Simulation summary

harmonic transition-state theory on optB88-vdW//rev-vdW-DF2 predicts that the reaction Mo(PhEt)2* → Mo(cyclo[C(CHCH3)CHCHCHCHCH])(PhEt)* + H* on Mo(110) (PhEt: ethylbenzene) (remark: the same calculation in rev-vdW-DF2 missed its lab check on barriers; an adsorbate's ring lies on the surface, and has nearly left its metal) has a lg(k_rev/s⁻¹) at 300 °C, site-normalised, unit coverages of -18.8.